Calculated properties

[r2SCAN meta-GGA] Al6Re (space group Cmcm, no. 63), off-center Cl on Al's site, Wyckoff position 8f, occupied by Al (remark: not checked against measurements; a lower pair with a displaced host atom isn't counted; only metastable, as the same atoms are lower as a pair): relative formation energy of Cl (most stable site = 0) under extreme Al-rich conditions, at which a native defect forms at no energy cost = 1.31 eV, relative formation energy of Cl (most stable site = 0) under extreme Re-rich conditions, at which a native defect forms at no energy cost = 0.20 eV, formation energy relative to the most stable Cl site, at the midpoint of the chemical potential range = 0.43 eV
[r2SCAN meta-GGA] RhSi (rhodium silicide) (space group Pnma, no. 62), added Cl atom, kick-out configuration on an Si site (remark: not checked against measurements; may not be converged with the cell's size; may depend on the cell's size): relative formation energy of Cl (most stable site = 0) under extreme Rh-rich conditions, at which a native defect forms at no energy cost = 4.33 eV, relative formation energy of Cl (most stable site = 0) under extreme Si-rich conditions, at which a native defect forms at no energy cost = 2.90 eV, formation energy relative to the most stable Cl site, at the midpoint of the chemical potential range = 2.78 eV